η-Mn3N2 in I4/mmm, No. 139
functional: r²SCAN
highest phonon frequency: 640 cm-1
mean phonon frequency: 312 cm-1
Debye temperature of the mean phonon frequency: 598 K
widest phonon gap: 87 cm-1
zero point energy: 58.0 meV/atom
isochoric specific heat at 298 K: 0.526 J/(g K)

KMgP in P4/nmm, No. 129
functional: r²SCAN
highest phonon frequency: 366 cm-1
highest longitudinal phonon frequency at gamma: 365 cm-1
mean phonon frequency: 194 cm-1
Debye temperature of the mean phonon frequency: 372 K
widest phonon gap: 0 cm-1
zero point energy: 36.1 meV/atom

CoCN2 in P63/mmc, No. 194
functional: r²SCAN
highest phonon frequency: 2180 cm-1
mean phonon frequency: 552 cm-1
Debye temperature of the mean phonon frequency: 1059 K
widest phonon gap: 686 cm-1
zero point energy: 102.6 meV/atom
isochoric specific heat at 298 K: 0.676 J/(g K)

Sr2CuCl6 in P21/c, No. 14
functional: r²SCAN+rVV10
highest phonon frequency: 310 cm-1
highest longitudinal phonon frequency at gamma: 309 cm-1
mean phonon frequency: 151 cm-1
Debye temperature of the mean phonon frequency: 290 K
widest phonon gap: 37 cm-1
zero point energy: 28.1 meV/atom

ZnPt3O8 in R-3m, No. 166
functional: r²SCAN+rVV10
remark: may be too low, without LO-TO splitting
highest phonon frequency: 620 cm-1

Ba2ZnS3 in Pnma
functional: r²SCAN+rVV10
highest phonon frequency: 320 cm-1
highest longitudinal phonon frequency at gamma: 320 cm-1
mean phonon frequency: 159 cm-1
Debye temperature of the mean phonon frequency: 306 K
widest phonon gap: 20 cm-1
zero point energy: 29.7 meV/atom

CaY2Te2Se2 in P2/m, No. 10
functional: r²SCAN+rVV10
highest phonon frequency: 258 cm-1
highest longitudinal phonon frequency at gamma: 258 cm-1
mean phonon frequency: 130 cm-1
Debye temperature of the mean phonon frequency: 249 K
widest phonon gap: 0 cm-1
zero point energy: 24.1 meV/atom

TlFeS2 in C2/m
functional: r²SCAN
highest phonon frequency: 395 cm-1
highest longitudinal phonon frequency at gamma: 393 cm-1
mean phonon frequency: 172 cm-1
Debye temperature of the mean phonon frequency: 329 K
widest phonon gap: 31 cm-1
zero point energy: 31.9 meV/atom

Mn2CoAl in F-43m
functional: r²SCAN
remark: may be too low, without LO-TO splitting
highest phonon frequency: 360 cm-1

Ag3PO4 in R3c, No. 161
functional: r²SCAN
highest phonon frequency: 1030 cm-1
highest longitudinal phonon frequency at gamma: 1030 cm-1
mean phonon frequency: 338 cm-1
Debye temperature of the mean phonon frequency: 648 K
widest phonon gap: 313 cm-1
zero point energy: 62.8 meV/atom

Zn2Si2SbAs3 in C2, No. 5
functional: r²SCAN
highest phonon frequency: 407 cm-1
highest longitudinal phonon frequency at gamma: 392 cm-1
mean phonon frequency: 204 cm-1
Debye temperature of the mean phonon frequency: 391 K
widest phonon gap: 110 cm-1
zero point energy: 37.9 meV/atom

Sr2Ti2As2OF2 in I4/mmm, No. 139
functional: r²SCAN
remark: may be too low, without LO-TO splitting
highest phonon frequency: 584 cm-1

Rb3Al2(PO4)3 in Cmc21, No. 36
functional: r²SCAN
highest phonon frequency: 1232 cm-1
highest longitudinal phonon frequency at gamma: 1232 cm-1
mean phonon frequency: 461 cm-1
Debye temperature of the mean phonon frequency: 884 K
widest phonon gap: 189 cm-1
zero point energy: 85.7 meV/atom

Ag2HgSnSe3S in Cm, No. 8
functional: r²SCAN+rVV10
remark: has imaginary modes; may be too low, without LO-TO splitting
highest phonon frequency: 329 cm-1

YAsS4 in P-1, No. 2
functional: r²SCAN+rVV10
highest phonon frequency: 466 cm-1
highest longitudinal phonon frequency at gamma: 466 cm-1
mean phonon frequency: 220 cm-1
Debye temperature of the mean phonon frequency: 422 K
widest phonon gap: 69 cm-1
zero point energy: 40.9 meV/atom

Th3N4 in R-3m, No. 166
functional: r²SCAN
highest phonon frequency: 645 cm-1
highest longitudinal phonon frequency at gamma: 627 cm-1
mean phonon frequency: 271 cm-1
Debye temperature of the mean phonon frequency: 520 K
widest phonon gap: 0 cm-1
zero point energy: 50.5 meV/atom